Computed values

DFT-r2SCAN gives LiMgNiGe in F-43m a mean absorption cross section per unit volume of a small sphere in water at wavelengths from 700 to 1350 nm of 14.6 μm² per μm³ and a mean absorption cross section per unit volume of a small sphere in water at wavelengths from 400 to 700 nm of 10.5 μm² per μm³.
an optimally tuned hybrid (PBE-based, with a spin-orbit correction) predicts that Hg3In2Se5I2 in P1 has a computed lowest direct band gap minus fundamental band gap from the optimally tuned hybrid of 0.00 eV.
DFT-r2SCAN predicts that SrAgSn in P63/mmc has a density ρ of 6.02 g/cc, an E_coh per atom of 3.15 eV/atom and a DOS at E_F of 0.505 per eV per atom.
DFT-r2SCAN gives RbAlW2O8 in P-3m1 a net magnetic moment μ of 0.00 Bohr magnetons per atom.